Na$_3$Zn$_2$Bi$_3$ in Cmcm | DFT (LDA) | mass density 6.64 g/cm3 | density of states at the Fermi level 0.142 per eV per atom